Simulation summary

HSE06 gives a hafnium substitutional on europium (Hf(Eu)) in EuLaI4 [C2/c] (1 in 4) a spin polarisation of the electronic states near the Fermi level of 24.36 %, a net μ_spin per cell of 23.67 Bohr magnetons and a largest atomic spin magnetic moment of 7.011 Bohr magnetons.
HSE06 predicts that SrPdNiZn [R3m] (remark: doubtful: it includes the strain energy of another functional's geometry) has an enthalpy of formation of -0.41 eV atom⁻¹.
HSE06 gives an oxygen substitutional on nitrogen (O(N)) (site 1 of 6) in Hf3Zr4CN6 [P1] (1 in 12) a ΔE_sub of -1.05 eV.
r2SCAN predicts that Cs2MgPbAs2 [P-4m2] has an electronic DOS in a window of about ±0.4 eV centered on the Fermi energy of 0.186 states/eV per atom.